{"formula": "HfNb3N4", "sg": "Imm2", "xc": "PET-OMat-S (machine-learned potential)", "formation energy from the elements [eV atom⁻¹]": -1.25}
{"formula": "WSSe", "sg": "P-3m1, trigonal", "xc": "MS2", "remark": "doubtful: it includes the strain energy of another functional's geometry", "formation energy from the elements [eV atom⁻¹]": -0.69}
{"formula": "In3P2As", "sg": "I-4m2", "xc": "PBE+D3(BJ)", "remark": "doubtful: it includes the strain energy of another functional's geometry", "formation energy from the elements [eV atom⁻¹]": -0.18}
{"formula": "LaCu₂InO₄", "sg": "C2/m, monoclinic", "xc": "r²SCAN", "formation energy from the elements [eV atom⁻¹]": -1.85}
{"formula": "SrLaSi₄", "sg": "P2/c, monoclinic", "xc": "GGA-PBEsol", "remark": "doubtful: it includes the strain energy of another functional's geometry", "formation energy from the elements [eV atom⁻¹]": -0.61}
{"formula": "Sb₃O₇F", "sg": "Cmmm, orthorhombic", "xc": "DFT-LDA", "formation energy from the elements [eV atom⁻¹]": -1.49}
{"formula": "SiO2", "sg": "I-4", "xc": "optB88-vdW", "remark": "doubtful: it includes the strain energy of another functional's geometry", "formation energy from the elements [eV atom⁻¹]": -2.76, "experimental value": "SiO2 (alpha quartz, P3121): formation enthalpy = -910.94 kJ/mol"}
{"formula": "W₃S₄Se₂", "sg": "Cm, monoclinic", "xc": "r²SCAN+D3(BJ)", "formation energy from the elements [eV atom⁻¹]": -0.85}
{"formula": "TaNbW₂S₈", "sg": "Pmm2, orthorhombic", "xc": "PET-OMat-S (machine-learned potential)", "remark": "doubtful: it includes the strain energy of another functional's geometry", "formation energy from the elements [eV atom⁻¹]": -0.90}
{"formula": "Hf₃C₂N", "sg": "I4/mmm, tetragonal", "xc": "AM05", "formation energy from the elements [eV atom⁻¹]": -1.42}
{"formula": "K₃NaTe₂O₆", "sg": "P-3, trigonal", "xc": "SevenNet-l3i5 (machine-learned potential)", "formation energy from the elements [eV atom⁻¹]": -1.51}
{"formula": "RuRh₃", "sg": "Pm-3m, cubic", "xc": "GGA-PBE", "formation energy from the elements [eV atom⁻¹]": 0.03}